FePtSi$_{2}$ (P4/mmm, no. 123) | WC | net magnetic moment μ 0.35 μB per atom